Computed values

DFT (r2SCAN) run on YScGa6 (P4/mmm, No. 123) finished: real relative permittivity (n² − k²) at 633 nm = -12, optical dielectric constant (imaginary part, 633 nm) = 36
DFT (r2SCAN) run on La2Rh3AuAs4 (P-4m2, No. 115) finished: minimum rhodium–arsenic bond distance d_min = 2.44 Å, minimum gold–arsenic bond distance d_min = 2.62 Å, minimum lanthanum–arsenic bond distance d_min = 3.27 Å
DFT (r2SCAN) run on Sr5PtIn2 (Pbam, No. 55) finished: Sr 4d PDOS at EF (states/eV/Sr atom) = 0.37, Pt 5d PDOS at EF (states/eV/Pt atom) = 0.030, In 5s PDOS at EF (states/eV/In atom) = 0.020, In 5p PDOS at EF (states/eV/In atom) = 0.88
DFT (r2SCAN) run on CuAm3GeS7 (P63, No. 173) finished: Drude plasma frequency = 0.27 eV, RMS Fermi velocity = 0.46 ×10⁵ m/s, ρ0λ product = 372 ×10⁻¹⁶ Ω m², lowest plasma frequency ωp = 0.20 eV, maximum Drude plasma frequency = 0.37 eV, product of bulk resistivity and mean free path (ρ0λ) along the optimal axis = 219 ×10⁻¹⁶ Ω m²
r2SCAN+rVV10 shifted to the HSE06 gap run on Ca4BiNTe (Cmcm, No. 63) finished: calculated onset–gap separation (E_onset − E_gap) = 0.43 eV, direct-transition absorption onset at α = 10 × 10⁴ cm⁻¹ = 2.57 eV, absorption coefficient at 589 nm from direct transitions = 3.5 per μm, photovoltaic efficiency limit of a 0.5 μm film from direct optical transitions = 19.4 %
DFT (r2SCAN) run on Ca2Ir3O8 (C2/m) finished: principal component of the electric field gradient at the calcium site = -1.52 ×10²¹ V/m², electric field gradient asymmetry η at the calcium nucleus = 0.17, absolute value of eQV_zz/h at the calcium nucleus = 1.49 MHz, Ca NQR frequency ν_NQR (highest line) = 0.319 MHz
DFT (r2SCAN) run on Y2Ni3Ge (P63/mmc, No. 194) finished: product of resistivity and electron mean free path along the least favourable axis = 26.5 ×10⁻¹⁶ Ω m²
DFT (r2SCAN) run on Ir2PtGe4 (C2/m, No. 12) finished: free-carrier plasma energy without interband screening = 3.90 eV, lowest principal unscreened plasma frequency = 2.54 eV, lowest bulk plasmon energy = 19.59 eV, solar absorptance of an opaque sample = 52 %, light transmittance τv of a 10 nm layer = 24 %, width of the photon-energy range with hyperbolic dispersion = 0.15 eV
hybrid DFT (HSE06) run on aluminum orthoniobate (F-43m, No. 216) finished: calculated smallest direct band-gap energy Eg,dir = 6.58 eV, calculated band gap with SOC = 6.58 eV
DFT (r2SCAN) run on LaNi3Si2 (P63/mmc, No. 194) finished: average Bader volume of La = 22.0 Å^3, average Bader volume of Ni = 13.2 Å^3, average Bader volume of Si = 15.4 Å^3
DFT (r2SCAN) run on Sc6Ni5Ge (Immm, No. 71) finished: avg. Im ε_inter for λ from 800 to 2500 nm = 20
DFT (r2SCAN) run on SrCuAgSn2 (I-4m2, No. 119) finished: avg. Im ε_inter for λ from 800 to 2500 nm = 11
DFT (r2SCAN) run on Fe2NiRh (Cmmm) finished: cell volume per atom = 13 Å³/atom
DFT (r2SCAN) run on Zr4SiN2 (Cmcm, No. 63) finished: bulk modulus B = 185 GPa
DFT (r2SCAN) run on ScRhPd2 (P4/mmm, No. 123) finished: mean net atomic charge of Sc from Bader analysis = 1.64 e, mean net atomic charge of Rh from Bader analysis = -0.55 e, mean net atomic charge of Pd from Bader analysis = -0.54 e
r2SCAN + spin-orbit coupling run on CsCl-type potassium iodide finished: spin-splitting energy ΔE (VB) = 0.00 meV, coefficient α of the SOC-induced valence-band spin splitting = 0.00 eV Å, energy separation of the spin-split conduction bands = 0.00 meV, spin-splitting parameter α of the conduction band = 0.00 eV Å
r2SCAN+rVV10 run on BaAg2SnSe2S2 (C2, No. 5) finished: cell volume per atom = 26 Å³/atom
DFT (r2SCAN) run on Hf2Mn (P-3m1, No. 164) finished: free-carrier plasma energy without interband screening = 1.72 eV, lowest principal unscreened plasma frequency = 1.54 eV, lowest bulk plasmon energy = 17.04 eV, negative of the ratio of the real to the imaginary part of the permittivity at 633 nm = 0.21, solar absorptance of an opaque sample = 40 %, light transmittance τv of a 10 nm layer = 24 %
DFT (r2SCAN) run on HfPdAs2 (P4/nmm, No. 129) finished: width of the photon-energy range with hyperbolic dispersion = 0.00 eV, avg. Im ε_inter for λ from 800 to 2500 nm = 37
DFT (r2SCAN) run on Ni5Si2 (Cccm, No. 66) finished: free-carrier plasma energy without interband screening = 2.99 eV, lowest principal unscreened plasma frequency = 2.34 eV, lowest bulk plasmon energy = 19.68 eV, negative of the ratio of the real to the imaginary part of the permittivity at 633 nm = 0.18, solar absorptance of an opaque sample = 39 %, light transmittance τv of a 10 nm layer = 25 %
DFT (r2SCAN) run on Pd4Cu5Sb (P-1, No. 2), 121Sb Mössbauer resonance finished: Sb isomer shift δ (vs. InSb) = 1.64 mm/s, Sb quadrupole interaction eQV_zz = -4.23 mm/s, principal component of the electric field gradient at the antimony site = 9.64 ×10²¹ V/m², electric field gradient asymmetry η at the antimony nucleus = 0.73
DFT (r2SCAN) run on La3NiPt2 (Pnma, No. 62) finished: La 5d PDOS per atom integrated over occupied states = 2.1, occupied La 5d band center relative to the Fermi level = -2.41 eV, La 4f PDOS per atom integrated over occupied states = 0.2, occupied La 4f band center relative to the Fermi level = -2.26 eV, Ni 3d PDOS per atom integrated over occupied states = 8.9, occupied Ni 3d band center relative to the Fermi level = -1.72 eV
DFT (r2SCAN) run on ScZn2Al (P4/mmm, No. 123) finished: real relative permittivity (n² − k²) at 633 nm = -2.4, optical dielectric constant (imaginary part, 633 nm) = 15
DFT (r2SCAN) run on ScZrPt2 (Amm2, No. 38) finished: product of resistivity and electron mean free path along the least favourable axis = 17.4 ×10⁻¹⁶ Ω m²